Computed values

When the HfO2(110) [Fm-3m]/GeAsSe(001) [Pnna] interface is calculated with r2SCAN+rVV10 with HSE06 band edges, the valence band offset ΔE_v (positive if lower in GeAsSe) is -0.91 eV and the conduction band offset ΔE_c (positive if lower in GeAsSe) is 2.25 eV. We ran r2SCAN+rVV10 with HSE06 band edges on the Si3Ge(112) [P-4m2] [diamond structure (110)]/SnWO4(010) [Pnna] interface and found that its valence band offset ΔE_v (positive if lower in SnWO4) is 0.80 eV and its conduction band offset ΔE_c (positive if lower in SnWO4) is -0.15 eV.